Within r2SCAN, interstitial O next to interstitial O in zinc-blende SiGe (space group F-43m) (an ordered alloy, charge 0, Cs symmetry, atom: the other of the defect's two O, with 1 Si and 1 Ge as neighbours) is found to have a valence angle ∠(Si–O–Ge) of 122 deg.